## intermetallic V₂Co₂RhPt (space group Pm)
optPBE-vdW results
density of states within about 0.4 eV of the Fermi level: 1.138 states/eV per atom
energy of mixing from V2Rh3Pt and V2Co3Pt in the Cmmm structure: 3.327 meV/atom

## tantalum niobium vanadium carbide TaNb₄VC₃ (space group P3m1)
PBEsol results
density of states within about 0.4 eV of the Fermi level: 0.515 states/eV per atom

## platinum palladium sulfide Pt₄PdS₈ (space group R-3m), V_S⁰ center (3-fold site), supercell of 26 atoms
GFN1-xTB (tight binding) results
density of states within about 0.4 eV of the Fermi level: 0.398 states/eV per atom

## ZrTaV2Ge2 (space group P4mm), neutral Zr interstitial, 24-atom cell
optB86b-vdW results
density of states within about 0.4 eV of the Fermi level: 0.621 states/eV per atom

## intermetallic ScTi₂Ru₃ (space group P4/mmm)
OFR2 results
density of states within about 0.4 eV of the Fermi level: 0.404 states/eV per atom

## W3MoN4 (space group Pmn21)
vdW-DF2 results
density of states within about 0.4 eV of the Fermi level: 0.548 states/eV per atom

## intermetallic Pt₃Cu₂Al₁₀ (space group I4/mmm), Zn_Cu center, 1/4 substitution
HSE06 results
density of states within about 0.4 eV of the Fermi level: 0.311 states/eV per atom

## indium gallium aluminum selenide In₄Ga₃AlSe₈ (space group P-42m), Hg_In center, 1/8 substitution
MN15-L results
density of states within about 0.4 eV of the Fermi level: 0.173 states/eV per atom

## intermetallic Mo₉Pt₂Ag (space group P2/m), Pt_Mo⁰ center (site 1 of 4), supercell of 24 atoms
r²SCAN+D3(BJ) results
density of states within about 0.4 eV of the Fermi level: 0.718 states/eV per atom

## ZrRhPdNi (space group Pmmm)
PBEsol results
density of states within about 0.4 eV of the Fermi level: 0.816 states/eV per atom
spin polarisation near the Fermi level: -8.82 %
largest spin moment on one atom: 0.159 μB

## intermetallic ZrCuAl (space group P-6m2), (11-20)-oriented surface, 8.4-Å-thick slab
r²SCAN-L results
density of states within about 0.4 eV of the Fermi level: 0.860 states/eV per atom

## intermetallic Mg₄Pt₂PdAu (space group R-3m), Ga_Pt center, 1/8 substitution
rev-vdW-DF2 results
density of states within about 0.4 eV of the Fermi level: 0.329 states/eV per atom